[r2SCAN+rVV10] single Cu adatom on W(110) with In in a quarter of its top layer (remark: the added element's arrangement is assumed): adatom–W bond length (shortest) at the lowest-barrier diffusion transition state = 2.37 angstrom, vertical distance above the clean surface's outermost atom at the saddle of the minimum-barrier hop = 1.56 angstrom, net atomic charge from Bader analysis at the saddle of the easiest hop = -0.11 e, magnitude of the adatom's Hirshfeld spin moment at the transition state of the lowest-barrier hop = 0.00 Bohr magnetons
[r2SCAN] In-Ga-Zn oxide (amorphous, 5:1:6 metal atomic ratio), O atom (bonded to 2 In and 1 Ga; 2.94 Å from the defect) at an O vacancy (charge +2; the missing O was bonded to 3 In; nearest metals In at 2.3 Å, In at 2.5 Å, In at 3.0 Å, In at 3.2 Å and In at 3.3 Å) (remark: such values missed their lab check; a learned potential made the glass; includes a lasting rearrangement of the glass): ¹⁷O QCC (C_Q) = 6.72 MHz, EFG tensor asymmetry = 0.10
[PBEsol] OH/H-terminated Ge(100)-(2×1) (one of each per dimer, all OH on the same side of the dimer row), band of the torsion of OH bonded to Ge (the lower in wavenumber of 2 such; one mode per cell) at the reacting site after the step O-H* + Hf(NEtMe)4 → O-Hf(NEtMe)3* + HNEtMe, computational cell 1.3 nm² in area (remark: the product may have lower forms): harmonic frequency ω = 353 cm⁻¹
[DD-r2SCAN] monoclinic ZrO2 (P21/c), Pd incorporated on the Zr sublattice, lowest-energy configuration for each charge state (remark: not checked against measurements): relaxation volume (charge state -2, electron reservoir at the VBM) = 4.5 Å^3, V_rel (q = -2, E_F = CBM) = 3.8 Å^3, strain derivative of the defect formation energy, dE_f/dε, for biaxial tension in the (001) plane, q = -2, E_F at the VBM = -191 meV/%, formation energy strain slope, uniaxial tension ∥ [100], q = -2, E_F − E_VBM = 0 = -68 meV/%
[LC-ωPBE-D3(BJ)/SMD//B3LYP-D4] aqueous cleavage of the Si-H bond of SiH(SiH3)2-H (a cluster model of silicon) by HF with acetic acid, associative mechanism, 3 additional explicit waters, preformed etchant complex at 1 mol/L (remark: this method missed its lab check; in ωB97M-V/SMD it lies below a neighboring minimum, so is no barrier from that side): ΔG(separated reactants → TS1) for Si-F formation with 3 H transfers at 25 °C = 81.0 kJ/mol, relative Gibbs free energy of transition state 2 at 25 °C (Si–H bond cleavage plus 2 H transfers, separated reactants = 0) = 81.0 kJ/mol
[transition-state theory on rev-vdW-DF2//r2SCAN+rVV10] methylated amorphous SiO2 (a model of SiOCH), with 2.8 Si-CH3 and 1.4 OH per nm², carrying the product of O-H* + RuCp2 → O-Ru(C5H5)* + CpH, reaction Ru(C5H5)* + H2 → RuH* + CpH, A = 1.45 nm², P = 10 Pa (remark: not checked against measurements; a lower path may exist; a spin crossing wasn't calculated; its electronic state is in doubt; one patch of a glass that a learned potential made; the product can fall back, so it assumes a further step that takes 1 s; the slab may have a lower form; with estimated vibrations): log10 of the net rate per site in s⁻¹ at 150 °C, ignoring competing reactions = -11.0, log10 of the net rate per site in s⁻¹ at 250 °C, ignoring competing reactions = -11.0, log10 of the net rate per site in s⁻¹ at 350 °C, ignoring competing reactions = -11.1, log10 of the net rate per site in s⁻¹ at 450 °C, ignoring competing reactions = -11.1
[LC-ωPBE-D3(BJ)/SMD//B3LYP-D4] Ge–Ge bond cleavage in Ge(GeH3)(OH)2-GeH3 (Ge cluster model) by H2O, assisted by NH3, in aqueous solution, with 3 extra explicit water molecules and 1 M etchant, via an associative route (remark: this method missed its lab check; the change with temperature is unreliable; ωB97M-V's barriers for Ge and SiGe are far above those from measured etch rates): log10 of the reaction rate per bond in 1/s from the Eyring equation at 80 °C with 1 M etchant = -5.0
[PBEsol on rescaled r2SCAN geometries] Al3 Sc1 (Pm-3m), freestanding 0.61-nm-thick (100)-oriented thin film, 3-atomic-layer slab, Al termination on both surfaces, ordered F overlayer adsorbed on the upper one at a coverage of 6 atoms/nm² (remark: this method missed its lab check on elements' work functions): electron work function W, mean of the top and bottom sides = 4.20 eV
[r2SCAN] Ru segregant at the Ti-terminated Ir(111)/TiN(111) coincidence interface, Γ = 1/1.02 atoms/nm², 16:13 interface supercell, twisted by 13.9°, TiN lattice strained 0.8% and 0.8% (remark: this method missed its lab check; an idealized interface, with no sites tried inside the TiN; the conductor would break within itself first): solute-induced change in the work of separation per solute atom in the Rice-Wang model, solute on the Ir side after fracture (negative = embrittling) = -0.13 eV, segregation-induced change in ideal work of fracture per unit area, solute ending up on the Ir fracture surface = -0.02 J/m2
[r2SCAN+rVV10] Ir(111) (clean surface), reaction SiMe3(NMe2) → SiMe3* + NMe2* (SiMe3(NMe2) = (dimethylamino)trimethylsilane), 1.02 nm² of surface per supercell (remark: not checked against measurements; a structure isn't fully relaxed): reaction energy from the separated reactants to the adsorbed products, with the surface annealed = -1.80 eV
[PBEsol + Boltzmann transport with a constant relaxation time] Ta2Si (I4/mcm), r2SCAN structure (remark: the same calculation in r2SCAN missed its lab check on Hall coefficients for a constant mean free path): ordinary R_H at 295 K (H ∥ a, low-field limit, negative if electron-like) = -3.73 ×10⁻¹⁰ m³/C, low-field ordinary Hall coefficient R_H at 295 K for B ∥ c = -10.6 ×10⁻¹⁰ m³/C, ordinary Hall coefficient R_0 in the weak-field limit at 295 K, averaged over directions (negative for electron-like carriers) = -6.03 ×10⁻¹⁰ m³/C
[RPBE//rev-vdW-DF2] MoCl adsorbed on Mo/Si-terminated tetragonal MoSi2(110) (remark: the same calculation in rev-vdW-DF2 missed its lab check): E_f [reference phases: Mo(s), HCl(g), H2(g)] = -0.15 eV
[ωB97M-V//PBE0-D3(BJ)] gas-phase reaction Ga(NEt2) → Ga(NHEt) + C2H4 (remark: not checked against measurements): enthalpy of reaction at 298 K = 77.9 kJ/mol, ΔG_rxn at 298 K and 1 bar = 25 kJ/mol, ΔG_rxn at 500 K and 1 bar = -12 kJ/mol, ΔG_rxn at 700 K and 1 bar = -48 kJ/mol
[r2SCAN] low-density a-InGaZnO4 (ρ = 4.75 g/cm³), In atom (bonded to 5 O; 3.82 Å from the defect) at an O vacancy holding one H (charge +1; as H on metal; the missing O was bonded to 2 In and 1 Ga; nearest metals Ga at 1.7 Å, In at 2.1 Å, Zn at 3.3 Å, In at 3.4 Å and In at 3.6 Å) (remark: not checked against measurements; a learned potential made the glass; includes a lasting rearrangement of the glass; without the cell's charged background, about 0.2 eV higher per unit of positive charge; with the core hole its sign may differ): initial-state chemical shift of the In 1s binding energy from its mean in the defect-free film = 0.00 eV, change in the atom's initial-state In 1s binding energy on introducing the defect = 0.07 eV
[ωB97X-D3(BJ)] gaseous Mo(CO)4(OH2), name: aquatetracarbonylmolybdenum: length of the shortest bond between central Mo and ligand C = 1.917 angstrom, largest Mo–C separation between centre and ligand = 2.040 angstrom, molybdenum–oxygen distance (centre to ligand) = 2.297 angstrom, θ_min(C–Mo–C) = 86 °, max. bond angle C-Mo-C = 170 °, smallest ∠(C–Mo–O) = 94 °
[LDA] tetragonal (P42/nmc) Hf0.5Zr0.5O2 doped with 6.25 at.% Ge (cation basis), in-plane lattice fixed to the polar phase's (001) plane at -1% biaxial strain, most stable orientation of this phase, one Hf15Zr15Ge2O64 special quasirandom structure (remark: not checked against measurements): shortest lattice parameter of the pseudocubic cell = 4.927 angstrom, b_pc (a_pc ≤ b_pc ≤ c_pc) = 5.029 angstrom, longest pseudocubic lattice parameter = 5.162 angstrom
[RPBE//rev-vdW-DF2] Si-terminated PtSi(011) with an adsorbed H atom (axes b < a < c) (remark: the same calculation in rev-vdW-DF2 missed its lab check): formation energy relative to H2(g) = -0.59 eV
[r2SCAN] cation-deficient wurtzite ZnO with 2.08% of cation sites vacant to compensate Hf on 2.08% of cation sites, zero external stress, random alloy modelled by one Zn46HfO48 SQS (remark: not checked against measurements): ε_⊥^S (static, E ⊥ c) = 8.94, c-axis static dielectric constant, strain-clamped = 10.44
[r2SCAN+rVV10] bare Si(111), with adatoms and rest atoms (2×2), Hf atom (in Cl3Hf; bonded to 3 Cl, and to 2 Si of the surface) of reacted HfCl4 (split into Cl3Hf (on Si) and Cl (on Si)), surface coverage 0.65 nm⁻² (remark: the real surface's full reconstruction is left out; other products may be lower): shortest Hf-Cl bond distance = 2.30 angstrom, largest bonded Hf–Cl distance = 2.37 angstrom, shortest Hf–Si bond length to the surface = 2.72 angstrom, length of the longest bond from hafnium to surface silicon = 2.83 angstrom, Δz above the uppermost heavy atom of the adsorbate-free surface = 1.7 angstrom
[LDA on PBEsol geometries] Co1 Si2 (Fm-3m), vacancies created by randomly removing Co atoms, defect-to-lattice-site ratio 2.9:100, corresponding to 9% of the cobalt positions: Fermi-level DOS per atom = 0.31 states/(eV atom)
[transition-state theory on r2SCAN+rVV10] Ru(0001) (clean surface), reaction HfCpCl3 → C5H4Cl3Hf* + H* (by C-H scission; HfCpCl3 = trichloro(cyclopentadienyl)hafnium) at a full inhibitor layer of butanethiol (bound by BuSH → C4H9S* + ½ H2; 5.7 per nm²), A = 1.57 nm², P = 10 Pa (remark: not checked against measurements; from a constrained structure, not a true saddle; the inhibitors move aside, over an unknown barrier; with estimated vibrations): log10 of the attempt frequency for reaction from the adsorbed state in s⁻¹ at 250 °C = 12.0, log10 of the rate constant from the adsorbed state in s⁻¹ at 250 °C = -37.6
[HSE06-D3(BJ)//r2SCAN+rVV10] F-terminated m-ZrO2(-111) (18.0 F nm⁻²), reaction Zr(NMe2)2* + 2 F* → Zr vacancy + ZrF2(NMe2)2(g) at a top Zr atom (originally bonded to already come out onto the surface, 6.4 Å from its site, and has 6 F), restructured surface, 1.33 nm² supercell (remark: not checked against measurements; includes a rearrangement of the surface; the surface has many rebuilt forms, and lower ones may exist; the surface is metastable, as it has a lower form): desorption energy (E_des) of the etch product = 3.05 eV
[r2SCAN] Cl on O's site in amorphous In-Zn oxide (In:Zn = 1:2), charge +1, as a chloride ion, with Cl bonded to Zn at 2.42 Å, In at 2.50 Å, In at 2.56 Å, Zn at 2.75 Å (remark: a learned potential made the glass): ω_max of the defect (harmonic, host fixed) = 314 cm⁻¹, Bader charge of that Cl = -0.66 e
[RPBE] Al vacancy on Al/Au-terminated fluorite AuAl2(110), bulk-terminated surface (remark: not checked against measurements; this ideal face wouldn't be stable in equilibrium): 300 °C effective formation energy referred to the bulk crystal at stoichiometry = 0.37 eV